Simulation summary

* (110) Y6AsN2S2 surface (space group C2/m, No. 12), slab thickness = 5.3 Å: r2SCAN density of states within about 0.2 eV of the Fermi level 0.810 states/eV per atom